Calculated properties

hybrid DFT (HSE06) predicts that Zn_i near the a-Al$_2$O$_3$/a-InGaZn$_4$O$_7$ interface (5.5 Å into the amorphous Al2O3 from interface 1, bonded to 4 O at charge +2) (remark: one site in one model; shallow levels aren't counted; includes a wider rearrangement of the stack; the defect moves or rebonds away from this site) has a stable defect charge from VBM to CBM of amorphous InGaZn$_4$O$_7$ of 2 e.